Computed values

Task: estimate the r2SCAN+D3(BJ) result for MoW2NbS8 (space group P3m1, trigonal) (-0.5% biaxial strain in the (0001) plane).
Answer: out-of-plane strain normal to (0001) 0.164 %

Task: estimate the r2SCAN+rVV10 result for Mo3WTe8 (space group Imm2) (-2% biaxial strain in the (010) plane).
Answer: lattice parameter along the a axis 3.476 angstrom, lattice parameter b 28.72 angstrom, c-axis lattice parameter 6.020 angstrom, density ρ 8.249 g cm⁻³, mean nearest-neighbour distance 2.712 angstrom and minimum first-shell distance around Te 2.711 angstrom